Simulation summary

RPBE on r2SCAN geometries predicts that Fe in solid solution in tantalum mononitride (TaN) (space group #187) (rich limits set by the pure elements or spontaneous vacancies, ignoring other compounds) (remark: the same calculation in r2SCAN missed its lab check; may not be converged with the cell's size; this route is in doubt) has an equilibrium activation energy for diffusion by the N vacancy mechanism, relative to its most stable site (Ta-rich limit) of 7.50 eV and a Q (V_N mechanism, equilibrium, N-rich, from the most stable site) of 13.17 eV.